Computed values

[GGA-PBEsol] LuRhF6 (space group R-3) (remark: doubtful: two programs disagree under PBEsol): mean electron mass = 1.57 electron masses
[GGA-PBEsol] Ca1 Cs1 F1 H2 (space group P4/mmm, No. 123): mean electron mass = 0.43 electron masses
[PBEsol+D3(BJ)] Ba1 Be1 H1 Sb1 (space group P3m1, No. 156): mean electron mass = 0.84 electron masses
[GGA-PBEsol] BaCa3Te4 (barium calcium telluride) (space group Cmmm, No. 65) (remark: doubtful): mean electron mass = 0.35 electron masses
[r2SCAN+rVV10] Br1 F2 K3 (space group Immm, No. 71): mean electron mass = 0.47 electron masses
[N12] Cs1 F6 Ge2 Rb1 (space group Pm, No. 6) (remark: doubtful): mean electron mass = 2.92 electron masses
[rev-vdW-DF2] Pb3Bi2Se6 (space group R-3m): mean electron mass = 0.14 electron masses
[DFT-LDA] Cs2AgI (cesium silver iodide) (space group P4/mmm, No. 123): mean electron mass = 0.31 electron masses
[AM05] Al2 In1 P2 Sb1 (space group Cm, No. 8) (remark: doubtful): mean electron mass = 0.36 electron masses
[r2SCAN+D3(BJ)] At8 Cd1 Zn3 (space group P-3m1, No. 164) (remark: doubtful): mean electron mass = 0.14 electron masses
[DFT-LDA] AlGaTe3 (space group Cc): mean electron mass = 0.26 electron masses
[r²SCAN] NaAg2BiCl6 (sodium silver bismuth chloride) (space group R3, No. 146): mean electron mass = 1.04 electron masses
[N12] BeOsGe (beryllium osmium germanide) (space group I4mm, No. 107): mean electron mass = 0.51 electron masses
[r²SCAN] B1 In2 P3 (space group Imm2, No. 44): mean electron mass = 0.34 electron masses
[DFT-LDA] Sc2ZnO4 (scandium zinc oxide) (space group R3m, No. 160): mean electron mass = 0.77 electron masses
[SCAN] Br6 Ge2 Sr1 (space group C2/m, No. 12): mean electron mass = 0.62 electron masses